SrZnNi(PO4)2(01-1) surface (space group P-1), outermost layer 2 O, subsurface O by r²SCAN+U => perpendicular relaxation of the outermost oxygen atoms away from the slab's central plane -0.11 angstrom
Tl2PdSe2(100) surface (space group Pbam), outermost layer Se, subsurface Tl by r²SCAN+rVV10 => perpendicular relaxation of the outermost selenium atoms away from the slab's central plane -0.07 angstrom
CaAu2(011) surface (space group Imma), outermost layer Au, subsurface CaAu by r²SCAN => perpendicular relaxation of the outermost gold atoms away from the slab's central plane -0.29 angstrom
Ba2ZnS3(100) surface (space group Pnma), outermost layer Zn, subsurface S by r²SCAN+rVV10 => perpendicular relaxation of the outermost zinc atoms away from the slab's central plane -0.41 angstrom